First-principles data

* (001) surface of Si-containing Ge at +1% strain and a relative Te chemical potential of −0.2 eV: r²SCAN surface energy γ 0.349 J/m^2, phase-boundary distance 0.71 eV, segregation energy E_seg -0.111 eV
* (001) surface of Ge-containing Si at −4% strain and a relative Br chemical potential of −0.3 eV: r²SCAN surface energy γ 0.676 J/m^2, mean value of the surface stress -0.00806 N/m, phase-boundary distance 0.64 eV, segregation energy E_seg -0.0258 eV
* (001) surface of Sn-containing Ge at −3% strain and a relative Bi chemical potential of −0.25 eV: r²SCAN surface energy γ 0.640 J/m^2, mean value of the surface stress -0.770 N/m, phase-boundary distance 0.40 eV, segregation energy E_seg -0.182 eV